First-principles data

1. breakdown of COH already adsorbed on Al-terminated NiAl(100) into OH* and adsorbed C: harmonic transition-state theory on RPBE//rev-vdW-DF2 (remark: the saddle has no imaginary mode on a rigid slab) log10 of the rate constant of the forward reaction in s⁻¹ at 200 °C 4.9, log10 of the rate constant of the forward reaction in s⁻¹ at 300 °C 6.1, log10 of the rate constant of the forward reaction in s⁻¹ at 400 °C 7.0, log10(k$_{rev}$/s⁻¹) at 300 °C, per site at unit coverages -13.2
2. interstitial In near the amorphous-SiO$_2$-on-amorphous-InGaZnO$_4$ interface (model 2), 0.6 Å into the amorphous SiO2 from interface 1, bonded to 6 O at charge +3, bonded to 6 O at charge +1, Fermi level at the VBM of amorphous InGaZnO4, against tetragonal In: HISS (remark: one site in one model; a hybrid's energy for a metal is a doubtful reference; not checked against measurements) E$_f$ (q = +2) -5.06 eV, E$_f$ (q = +1) -2.77 eV
3. SiC in P6$_3$mc, #186, interstitial H at the triple Shockley stacking fault (5,3) on (0001), 4H polytype, Zhdanov numbers counted towards the Si face, charge +1: HSE06 on r²SCAN geometries (VASP) (remark: not checked against measurements; a relaxation didn't converge; uncertain by about 0.01 eV from the potential step across the fault) guest–fault segregation energy from the favourable side of the polar fault, lowest site near its centre, negative if bound 0.075 eV
4. OH-terminated α-cristobalite SiO$_2$(101) bearing 4.9 single Si–OH groups per square nanometer, C atom (in C4H10AlO3; bonded to 3 H and C) of the adsorbed product of the step O-AlEt2* + O3 → O-AlEt(CH2CH2-OOOH)* (earlier: AlEt3 monomer binds at O-H and loses Et as C2H6), coverage 0.61 per nm²: r²SCAN ΔSCF on r²SCAN+rVV10 geometries (remark: not checked against measurements; the product may have lower forms) C 1s XPS chemical shift vs. C bonded to 3 H and one C in gaseous triethylaluminium -0.31 eV, C 1s initial-state shift with respect to C bound to 3 H and C in the gas-phase AlEt3 molecule 0.25 eV, final-state part of the C 1s XPS binding-energy shift relative to C bonded to 3 H and C in isolated AlEt3 -0.56 eV
5. Ru in P6$_3$/mmc, #194, solute W on the (0001) surface, unreconstructed, with the B step (close-packed, with a triangular microfacet), on the vicinal (01-19) surface with terraces 10.5 Å wide on average, between A and B steps in turn, one W per 8.1 Å of step, with W in place of a step-edge Ru atom: DFT-PBEsol atomic magnetic moment of tungsten 0.0 μB
6. amorphous Y2Si2O7, one He atom: PBE0-D3(BJ) on r²SCAN+rVV10 geometries (remark: not checked against measurements; a learned potential made the glass) median activation energy of permeability for 5 model cells (peak of the lowest-barrier path across the glass, gas-phase reference) 1.11 eV, median percolation barrier for diffusion through 5 glass cells, each measured from its deepest site 1.07 eV
7. bilayer of WSiGeN4 (N-Ge-N-W-N-Si-N from the bottom) on WSiGeN4 (N-Si-N-W-N-Ge-N from the bottom) sliding from AbBcBbA BcCaCcB to AbBcBbA CaAbAaC stacking, sites lettered from the bottom, anions in capitals: rev-vdW-DF2 (remark: not checked against measurements; this method probably binds layers somewhat too strongly) interlayer binding energy per unit area 21.43 meV/Å², barrier height along the sliding path 12.23 meV per unit cell, sliding energy barrier per unit area 1.613 meV/Å²
8. amorphous InZnO_x (In/Zn = 1/2), Zn atom (neighbours O at 1.92, 1.95, 1.96 and 2.07 Å; nearest metal Zn at 2.64 Å), defect-free, quenched sample 5: r²SCAN ΔSCF (remark: not checked against measurements; a learned potential made the glass) Zn 2p XPS binding energy shift vs. the mean over Zn atoms in the defect-free film 0.01 eV